DFT results

We ran DFT (PBEsol) on NaGaSiO4 (I-4) and found that its mean atomic volume is 13.6 Å³/atom.

When Mg3CdGe8 (R-3m) is calculated with HSE06 hybrid DFT, the mean atomic volume is 21.4 Å³/atom.

When Rh4SbAs3Se4 (R3, #146) is calculated with SevenNet-l3i5+D3(BJ) (machine-learned potential), the mean atomic volume is 18.1 Å³/atom.

When LaCeIr2Ga6 (Amm2, #38) (+1% (001) biaxial strain) is calculated with HISS, the mean atomic volume is 19.6 Å³/atom.